Simulation summary

According to ωB97M-V//r2SCAN+rVV10, the reaction O-H* + Ru(EtCp)2 → O-Ru(EtCp)* + EtCpH (Ru(EtCp)2 = bis(ethylcyclopentadienyl)ruthenium) at a full inhibitor layer of butanethiol (bound by BuSH + OH* → C4H9S* + H2O; 3.3 per nm²), less one molecule per cell, on amorphous HfO2 with 6.7 OH/nm² (1.19 nm² cell) (remark: not checked against measurements; one patch of a glass that a learned potential made) has an energy of the adsorbed products relative to the separated reactants of 0.41 eV and a reaction energy between isolated reactants and isolated products of 2.01 eV.
At the scalar-relativistic r2SCAN level, an isolated Ga⁰–Rb⁰ atom pair (lowest electronic state found, spin-unrestricted) shows an expectation value of the S² operator with the atoms 1.2 Å apart of 2.01, an expectation value of the S² operator with the atoms 1.3 Å apart of 2.01, an expectation value of the S² operator with the atoms 1.4 Å apart of 2.01, an expectation value of the S² operator with the atoms 1.5 Å apart of 2.01, an expectation value of the S² operator with the atoms 1.6 Å apart of 2.01 and an expectation value of the S² operator with the atoms 1.8 Å apart of 2.01.
According to r2SCAN with semicore states, an O atom (bonded to 1 In, 1 Ga and 1 Zn at 1.82 to 2.13 Å) in amorphous indium gallium zinc oxide with an atomic ratio of In:Ga:Zn = 3:1:2 (defect-free, quenched sample 2) (remark: such values missed their lab check; a learned potential made the glass) has a nuclear quadrupole coupling constant C_Q of ¹⁷O of 5.08 MHz.
At the transition-state theory on rev-vdW-DF2//r2SCAN+rVV10 level, the reaction O-H* + HfI4 → O-HfI3* + HI on amorphous Ta2O5 with 4.7 OH/nm² (1.27 nm² cell, gas at 10 Pa) (remark: this method missed its lab check on sticking probabilities; one patch of a glass that a learned potential made; the slab has a lower form) shows a log10 of the backward rate constant (s⁻¹) at 250 °C of 5.5 and a log10 of the reaction probability at 250 °C of 0.0.
According to HSE06, O interstitial near the amorphous HfO2/amorphous In3GaZn2O8 interface (5.9 Å into the amorphous HfO2 from interface 1, bonded to 2 Hf + 1 O at charge +2, bonded to 3 Hf at charge -2) (remark: one site in one model; this method missed its lab check) has an isotropic hyperfine coupling constant A_iso of the 17O nucleus with the most spin density, charge state -1 of -67.4 MHz.
At the r2SCAN-D4/SMD//B3LYP-D4 level, the formation of CH3COOH and Ge(OH)3(OGeH3) from CH3C(O)OOH and Ge(OH)3(GeH3) in aqueous solution (undissociated molecules at 1 mol/L in pure water, no explicit solvent) (remark: checked against only a few measurements) shows a Gibbs free energy change for the reaction at 25 °C of -352.5 kJ mol⁻¹.
According to rev-vdW-DF2, Cu(iPr-amd) adsorbed on Al-terminated θ-CuAl2(001) (iPr-amd: N,N'-diisopropylacetamidinate) has a change in zero-point energy upon adsorption of 0.08 eV, a net Bader charge of the adsorbate of -1.28 e, a change in work function due to adsorption of one adsorbate per 1.83 nm² of -0.62 eV and a largest harmonic frequency of the adsorbed species of 3143 cm^-1.
According to r2SCAN+SOC, half-Heusler MgPtSb [F-43m, No. 216] (remark: not checked against measurements) has a Fermi surface area (both spin channels included) of 24.4 Å⁻², a vF (Fermi-surface average) of 8.83 ×10⁵ m/s and a N(EF) of 0.377 states/(eV atom).
At the HSE06 level, Va_Hf–Va_O in ordered Hf0.5Zr0.5O2 [Pc, No. 7] (polar orthorhombic phase, Hf and Zr in alternate (001) planes, charge -3, spin 1/2, on the O site with 2 Hf and 1 Zr at a mean 2.11 Å, about C1 symmetry, nucleus: Zr with 7 O at 2.04 to 2.28 Å, 3.55 Å from the atom with the most spin) (remark: hardly checked against measurements for such a metal; much of the isotropic part may be the PAW potential's error; the isotropic part is numerically unsure by about 3 MHz; the orbital term is left out, and may be large; the isotropic part lacks core polarization) shows a ⁹¹Zr Fermi contact term A_iso of -16.5 MHz.
At the PBEsol on r2SCAN+rVV10 geometries level, the 16-formula-unit anatase TiO2 cell containing 1 substitutional Al_Ti and 1 interstitial Li_i (lowest arrangement found, stress-free, space group C2, the ideal anatase cell's axes a ≤ b) (remark: not checked against measurements) shows an a-axis Born effective charge averaged over the Ti atoms of 6.40 e, an average Ti Born charge Z* parallel to b of 6.40 e, an average dynamical effective charge of titanium in the c direction of 5.59 e, an a-axis Born effective charge averaged over the Al atoms of 3.63 e, an average Al Born charge Z* parallel to b of 3.63 e and an average dynamical effective charge of aluminum in the c direction of 3.58 e.
At the DD-RSH-CAM level, the Ga_Mg defect in MgO (remark: a lower state may be missing; the host's gap may be too wide; this method missed its lab check) shows a trap level Et − Ev (+/−) of 7.27 eV and a trap depth Ec − Et (+/−) of 1.25 eV.
At the PBEsol level, ZB GaN containing 25% zinc and 25% titanium (cation basis) (stress-free, one quasi-random Ga24Zn12Ti12N48 cell) (remark: not checked against measurements) shows a unit-cell dimension a of 4.535 Å.
At the HISS level, an O vacancy holding one H in amorphous Ga-Zn oxide (Ga:Zn = 1:5) (mean over sites, Fermi level at the conduction band minimum, against ½O2 and ½H2) (remark: a learned potential made the glass; not checked against measurements; some of its traps are shallow in r2SCAN, and may ionise in a larger cell) shows an E_f (q = -1) of 4.40 eV.
According to r2SCAN-D4//ωB97X-D3(BJ), the gas-phase dissociation SiI(NMe2)3 → Si(NMe2)3 + I (remark: not checked against measurements) has a D_0 of 3.44 eV.
According to B2GP-PLYP-D3(BJ)//ωB97X-D3(BJ), gaseous ZnEt(NEt2) (name: (diethylamido)(ethyl)zinc) (remark: not checked against measurements; the ion is at best metastable) has an adiabatic electron affinity (EA_a) of -0.43 eV and an E(neutral) − E(anion) at the anion's equilibrium geometry of 0.60 eV.
At the r2SCAN level, the Zn_Si defect in 3C-SiC [F-43m, No. 216] (in its lowest form at each charge) (remark: not checked against measurements) shows a relaxation volume in charge state -1 with the Fermi level at the valence band maximum of 5.1 Å3, a relaxation volume of the defect with charge -1, electron chemical potential at the CBM of 5.5 Å3, a biaxial strain coefficient of the formation energy ((001) plane, tensile strain positive) in charge state -1, Fermi energy at the valence-band maximum of -97 meV/%, a minimum ∂E_form/∂ε over orientations, uniaxial tension along [110] with lateral relaxation, charge state -1, Fermi level at Ev of -73 meV/% and a maximum strain derivative of the defect formation energy over orientations, uniaxial tension along [110], charge state -1, Fermi level at the VBM of -30 meV/%.